First-principles data

the splitting of the HCl adsorbate into chlorine and hydrogen adatoms on the silicon-terminated (011) face of IrSi (unit-cell edges b < a < c) was studied in harmonic transition-state theory on rev-vdW-DF2 (remark: this method missed its lab check on barriers), where its 200 °C forward rate constant, log10(k/s⁻¹) equals 12.1, its 300 °C forward rate constant, log10(k/s⁻¹) equals 12.1, its 400 °C forward rate constant, log10(k/s⁻¹) equals 12.1, its log10 of the reverse rate constant in s⁻¹ at 300 °C, per site at unit coverages equals 1.0 and its log10 of the reaction probability per gas-surface collision at 300 °C equals -0.1.